crystal & space group & system & theory & remark & net spin moment [Bohr magnetons per atom] \\
\hline
cubic Fe7Zr4Ge6 & Im-3m, no. 229 & under biaxial strain of +1.5% in the (001) plane & DFT (PBEsol) & doubtful & 0.3 \\